amorphous Zr33.33O66.67, Bi on the Zr site, site-mean value, εF = 0 at VBM, reference phases: bismuth (rhombohedral), zirconium (ω) / r2SCAN meta-GGA (remark: the same calculation in HSE06 failed its lab check; a learned potential made the glass) / formation energy E^f[X^q] at q = +1: 7.48 eV / formation energy E^f[X^q] at q = 0: 8.60 eV / formation energy E^f[X^q] at q = -1: 9.49 eV / formation energy E^f[X^q] at q = -2: 13.37 eV